DFT-r2SCAN predicts that barium praseodymium palladium oxide (BaPr$_2$PdO$_5$) [P4/mbm] has an electron Fröhlich coupling constant of 5.04, an electron-polaron binding energy E$_b$ of 252 meV and a mean energy of the longitudinal polar phonons of 46 meV.